Calculations on tetragonal CuCd2GaTe4 (I-4, tetragonal) with HSE yield a calculated direct band gap of 1.26 eV, a crystallographic density Dx of 5.77 g cm⁻³ and an energy relative to the most stable decomposition products of 12 meV/atom.
With time-dependent r²SCAN, we obtain for Si2BAs (R3m) a position of the main maximum of −Im(1/ε) in TD-DFT of 18.3 eV.
Calculations on rhombohedral InGaF6 (R-3, rhombohedral) with HSE yield a HSE06 BTE lattice thermal conductivity κL in the best-conducting direction at 300 K of 4.87 W/(m K).
With r²SCAN, we obtain for the (11-20) surface of Ag3Mo3O9(AsO4) (R-3m) (remark: perhaps lowered by a distortion) a surface energy per unit area of 0.2 J m⁻².
With r²SCAN, we obtain for rhombohedral Hf5N2 (R-3m, rhombohedral) a heat of formation of -1.1 eV atom⁻¹.
With r²SCAN, we obtain for CuPt-ordered GaAlAs2 (R3m) a r2SCAN-BTE phonon thermal conductivity at 300 K, maximised over all directions of 46.25 W/(m K).
With r²SCAN, intrinsic part, bands filled at 300 K, we obtain for tetragonal BiIn4Te3 (I4/mmm, tetragonal) a r2SCAN spin Hall conductivity with spin polarization parallel to the spin current of 36 ħ/e S/cm and a spin-Hall conductivity (SHC) at the r²SCAN level of -4 ħ/e S/cm.
With r²SCAN with the gap of HSE06, with independent particles, we obtain for MgTe (F-43m) a maximum principal long-wavelength index of refraction of 2.27 and an effective single-oscillator energy of 5.8 eV.
Calculations on orthorhombic Y2AlGe3(210) (Pnma, orthorhombic) with GGA-PBEsol yield a surface energy per unit area of 1.0 J m⁻².
Calculations on BaIn (Cmcm) with r²SCAN yield a product λ⟨ω²⟩ of EPC constant and mean square phonon frequency in r2SCAN, with any SOC correction of 22 meV² and an α²F-weighted log-average phonon energy from r2SCAN, including any correction for SOC of 7.9 meV.
With r²SCAN, we obtain for Y2BeO4 (Pnma) a r2SCAN-BTE phonon thermal conductivity at 300 K, maximised over all directions of 5.78 W/(m K).
Calculations on hexagonal ZnTiO3 with r²SCAN yield an elastic shear modulus of 63 GPa and an elastic modulus (E) of 170 GPa.
With r²SCAN, for the best-conducting or the mean polarisation, we obtain for trigonal Fe5Si (P-3m1, trigonal) (remark: above a zero of ε1 at 2.45 eV that is too damped to count) an energy of the lowest-lying plasmon mode for the most conducting or the mean polarization of 18.38 eV.
Calculations on wurtz-stannite Cu2MgSiSe4 with derived from AMSET without the carriers' screening of phonons (r²SCAN's bands fitted to HSE06's, with spin-orbit coupling), and from the phonons' Boltzmann equation (r²SCAN) yield a figure of merit zT at 600 K and optimal electron doping, with κl scaled from its 300 K value of 0.19.
Calculations on monoclinic Tl3BS3 (P21/m, monoclinic) with r²SCAN+rVV10 yield a crystallographic density Dx of 6.92 g cm⁻³, an energy relative to the most stable decomposition products of -13 meV/atom and an E_coh of 3.74 eV atom⁻¹.
With r²SCAN+rVV10, we obtain for Cd2GeSiAs4 (I-4) a crystallographic density Dx of 5.34 g cm⁻³, an energy relative to the most stable decomposition products of 0 meV/atom and an E_coh of 3.13 eV atom⁻¹.
With r²SCAN0, we obtain for cubic BaSnO3 (Pm-3m) (remark: without LO-TO splitting) a highest phonon wavenumber at q = 0 (without LO–TO splitting) of 645 1/cm. Experiment gives it a highest zone-centre phonon of 723 cm⁻¹ (cubic perovskite, single crystal, LO3 mode, flux-grown, far-IR spectroscopy).
With r²SCAN+U, we obtain for tetragonal Mg30CoAlO32 (P4/mmm, tetragonal) (remark: without scattering by spins) a lattice thermal conductivity along the a axis at 300 K from the Boltzmann transport equation with r2SCAN+U of 25.05 W/(m K), a r2SCAN+U phonon thermal conductivity in the b direction at 300 K from the Boltzmann transport equation of 25.05 W/(m K), a c-axis lattice thermal conductivity at 300 K from the Boltzmann transport equation with r2SCAN+U of 25.60 W/(m K), a lattice thermal conductivity along the most conductive direction at 300 K (BTE, r2SCAN+U) of 25.60 W/(m K) and an average κL at 300 K without isotope scattering (r2SCAN+U, phonon BTE) of 26.01 W/(m K).
Calculations on Ru2FeSi (Fm-3m) with r²SCAN yield a bulk modulus K of 270 GPa.
With r²SCAN+rVV10, we obtain for monoclinic SrPd2Bi2(11-2) (P21/m, monoclinic) a surface energy per unit area of 0.8 J m⁻².
With r²SCAN+rVV10, we obtain for orthorhombic Ba2Cd3Bi4 (Cmce, orthorhombic) a bulk modulus K of 41 GPa.
Calculations on tetragonal Pr2PdGa7(103) (P-4m2, tetragonal) with GGA-PBEsol yield a surface energy per unit area of 1.0 J m⁻².
Calculations on scheelite NaReO4 with HSE yield a volume per atom of 14 Å^3/atom.
With r²SCAN+rVV10, we obtain for the (211) surface of ZnInAlSe4 (I-4) a surface energy per unit area of 0.7 J m⁻².
Calculations on monoclinic Na2PbO3 (C2/c, monoclinic) with HSE yield a net spin moment of 0.0 μB per atom.
With r²SCAN with independent particles and HSE06's gap, at long wavelengths, we obtain for GaSiO3 (P1) (gap: HSE06, wavelength: 248, thickness: 500) a static refractive index in the independent-particle approximation of 1.73 and a zero-frequency birefringence at the independent-particle level of 0.090.
With HSE, we obtain for tetragonal Ca3Ga2O6 (I4/mmm, tetragonal) a calculated direct band gap of 4.18 eV, a crystallographic density Dx of 4.38 g cm⁻³ and an energy relative to the most stable decomposition products of 86 meV/atom.
Calculations on Ti3MoAl2 (P-3m1) with r²SCAN yield a ρ(300 K) for 8 nm × 8 nm wire from r2SCAN of 106.3 micro-ohm cm.
Calculations on YPt2Ge (Pnma) with r²SCAN yield a calculated energy band gap of 0.0 eV.
Calculations on rhombohedral Hf4N3 (R-3m, rhombohedral) with r²SCAN yield a logarithmic average phonon frequency ω_log in r2SCAN of 25.6 meV, a clean-limit London penetration depth (r2SCAN) of 58 nm, a clean-limit coherence length (r2SCAN) of 201 nm, a relative spread of the superconducting gap Δk across the Fermi surface in r2SCAN of 67 % and a λ⟨ω²⟩ (r2SCAN) of 771 meV².
Calculations on triclinic TlTeS(1-20) (P1, triclinic) with r²SCAN+rVV10 yield a surface energy per unit area of 0.3 J m⁻².
Calculations on HgZrS2 (C2/m) with r²SCAN+rVV10 yield a net spin moment of 0.0 μB per atom.